- Ta₄GeSi (I422), cell parameters taken from Hf₄GeSi: LDA electronic density of states near the Fermi level (within about 0.2 eV) 0.635 states/eV per atom
- TiZrW₂N₄ (Amm2): SG4 electronic density of states near the Fermi level (within about 0.2 eV) 0.175 states/eV per atom
- TiWInC (P-6m2): LDA electronic density of states near the Fermi level (within about 0.2 eV) 0.472 states/eV per atom
- Ti₄CN₂ (I4/mmm): SG4 electronic density of states near the Fermi level (within about 0.2 eV) 0.586 states/eV per atom